formula & case & functional & remark & result \\
\hline
bare Pnma-NiSi(010) (shortest cell edge along b) & C atom (bonded to 2 H, N and C; C-N 1.47 Å, C-C 1.52 Å; one of 2 alike) of intact adsorbed SiH2(NEt2)2, coverage 0.44 per nm² & r²SCAN+rVV10 & the thin slab distorts; the surface is metastable, as it has a lower form & d_min(C–H) 1.09 Å; maximum bond distance r_max(C–H) 1.10 Å; vertical position with respect to the top non-H surface atom prior to adsorption 4.2 Å \\
pristine Cu(111) & C atom (in C3H9Si; bonded to 3 H and Si; one of 3 alike) of the adsorbed product of the step SiHMe3 → SiMe3* + H*, coverage 1.14 per nm² & r²SCAN+rVV10 & the product may have lower forms & d_min(C–H) 1.09 Å; maximum bond distance r_max(C–H) 1.10 Å; r(C-Si) 1.90 Å; vertical position with respect to the top non-H surface atom prior to adsorption 3.0 Å \\
β-Si3N4(0001) (6.0 OH/nm², 6.0 NH/nm²) & C atom (in C12H33HfN4; bonded to 2 H, N and C; one of 4 alike) of reacted Hf(NEtMe)4 (turned into C12H33HfN4 (with H from the slab, on O)), coverage 0.67 per nm² & r²SCAN+rVV10 & the surface is metastable, as it has a lower form; other products may be lower & d_min(C–H) 1.09 Å; maximum bond distance r_max(C–H) 1.10 Å; r(C-N) 1.46 Å; d(C–C) 1.53 Å; vertical position with respect to the top non-H surface atom prior to adsorption 4.0 Å \\
hydroxylated monoclinic HfO2(-111), with 2.3 terminal OH and 2.3 bridging OH per nm² & C atom (bonded to 3 H and N; one of 4 alike) of intact adsorbed W(NtBu)2(NMe2)2, coverage 0.57 per nm² & r²SCAN+rVV10 & at best metastable, as a reacted form is lower & d_min(C–H) 1.08 Å; maximum bond distance r_max(C–H) 1.10 Å; r(C-N) 1.47 Å; vertical position with respect to the top non-H surface atom prior to adsorption 1.3 Å \\
bare diamond(100), with symmetric dimers (2×1) & C atom (bonded to 3 H and C) of intact adsorbed acetic acid, coverage 0.99 per nm² & r²SCAN+rVV10 & a lower magnetic state wasn't used; at best metastable, as a reacted form is lower & d_min(C–H) 1.08 Å; maximum bond distance r_max(C–H) 1.09 Å; d(C–C) 1.51 Å; vertical position with respect to the top non-H surface atom prior to adsorption 2.5 Å \\
hydroxylated (-111) face of monoclinic-phase ZrO2 bearing 4.5 bridging OH groups per square nanometer & C atom (bonded to 2 H and 2 C) of intact adsorbed EtCOOH, coverage 0.75 per nm² & r²SCAN+rVV10 & at best metastable, as a reacted form is lower; a bond of the surface opens & d_min(C–H) 1.09 Å; maximum bond distance r_max(C–H) 1.10 Å; min. C-C bond distance 1.50 Å; longest C–C bond 1.52 Å; vertical position with respect to the top non-H surface atom prior to adsorption 2.6 Å \\
Ru(0001) with one fcc-bound H atom per top-layer Ru atom & C atom (in a molecule with no bond to the surface; bonded to 2 H, N and C; one of 2 alike) of intact adsorbed SiMe3(NEt2), coverage 0.99 per nm² & r²SCAN+rVV10 & at best metastable, as a reacted form is lower & d_min(C–H) 1.09 Å; maximum bond distance r_max(C–H) 1.11 Å; r(C-N) 1.44 Å; d(C–C) 1.52 Å; vertical position with respect to the top non-H surface atom prior to adsorption 3.7 Å \\
TiN(111), with a full layer of O in the places of the next N, and H on one O in three & C atom (in C2H5Zn; bonded to 3 H and C) of the adsorbed product of the step O-H* + ZnEt2 → O-ZnEt* + C2H6, coverage 1.08 per nm² & r²SCAN+rVV10 & an idealized termination; the product may have lower forms & d_min(C–H) 1.09 Å; maximum bond distance r_max(C–H) 1.10 Å; d(C–C) 1.53 Å; vertical position with respect to the top non-H surface atom prior to adsorption 3.1 Å \\
AlN(10-10) (clean surface) & C atom (bonded to 3 H and C; one of 3 alike) of intact adsorbed GaEt3, coverage 1.08 per nm² & r²SCAN+rVV10 & at best metastable, as a reacted form is lower & d_min(C–H) 1.09 Å; maximum bond distance r_max(C–H) 1.11 Å; d(C–C) 1.53 Å; vertical position with respect to the top non-H surface atom prior to adsorption 2.7 Å \\
(101)-oriented α-cristobalite SiO2 with a single-silanol surface concentration of 4.9 × 10¹⁴ cm⁻² & C atom (in a molecule with no bond to the surface; bonded to 3 H and N; one of 4 alike) of intact adsorbed Zr(NEtMe)4, coverage 0.61 per nm² & r²SCAN+rVV10 & at best metastable, as a reacted form is lower & d_min(C–H) 1.09 Å; maximum bond distance r_max(C–H) 1.10 Å; r(C-N) 1.45 Å; vertical position with respect to the top non-H surface atom prior to adsorption 5.7 Å \\
bare Si0.5Ge0.5(100) slab with surface dimers buckled in a p(2 × 2) pattern & C atom (in C6H18N3Sn; bonded to 3 H and N; one of 6 alike) of reacted Sn(NMe2)4 (split into C6H18N3Sn (on Ge and Si) and C2H6N (on Si)), coverage 0.82 per nm² & r²SCAN+rVV10 & one random arrangement of the alloy; other products may be lower & d_min(C–H) 1.09 Å; maximum bond distance r_max(C–H) 1.11 Å; r(C-N) 1.44 Å; vertical position with respect to the top non-H surface atom prior to adsorption 1.6 Å \\
bare, unpassivated (001) surface of the C54 polymorph of TiSi2 & C atom (in C3H8N; bonded to 2 H, N and C) of reacted Ti(NEtMe)4 (split into C9H24N3Ti (on Si and Ti) and C3H8N (on Ti)), coverage 0.64 per nm² & r²SCAN+rVV10 & the thin slab distorts; the surface is metastable, as it has a lower form; other products may be lower & d_min(C–H) 1.09 Å; maximum bond distance r_max(C–H) 1.10 Å; r(C-N) 1.46 Å; d(C–C) 1.53 Å; vertical position with respect to the top non-H surface atom prior to adsorption 3.0 Å \\
pristine Ir(111) & C atom (in C2H6N; bonded to 3 H and N; one of 4 alike) of the adsorbed product of the step Ti(NMe2)3* → Ti(NMe2)2* + NMe2* (earlier: Ti(NMe2)4 dissociates at its bond to NMe2), coverage 0.98 per nm² & r²SCAN+rVV10 & the product may have lower forms & d_min(C–H) 1.10 Å; maximum bond distance r_max(C–H) 1.11 Å; r(C-N) 1.44 Å; vertical position with respect to the top non-H surface atom prior to adsorption 2.8 Å \\